DFT results

ScPt2Zn4 (P42/mnm) by DFT-r2SCAN -> 400–700 nm absorption cross section per volume of a sphere in water in the small-particle limit 18 μm²/μm³, 700–1350 nm absorption cross section per volume of a sphere in water in the small-particle limit 4.8 μm²/μm³
TiPd$_{2}$ (No. 71) by DFT-r2SCAN -> 400–700 nm absorption cross section per volume of a sphere in water in the small-particle limit 7.9 μm²/μm³, 700–1350 nm absorption cross section per volume of a sphere in water in the small-particle limit 5.4 μm²/μm³